Simulation summary

pre-reaction complex of the gas-phase protolysis TaF5 + CH3CH2OH → Ta(CH3CH2O)F4 + HF, spin multiplicity 1 by ωB97X-D3(BJ) => Ta-F bond length (bond that breaks during the reaction) 1.89 Å, Mayer bond order (MBO) of the Ta–F bond cleaved during the reaction 0.97, H-O bond length (bond that breaks during the reaction) 0.97 Å, Mayer bond order (MBO) of the H–O bond cleaved during the reaction 0.94, Ta–O distance (bond formed in the reaction) 2.23 Å, Mayer bond order of the Ta–O bond formed in the reaction 0.38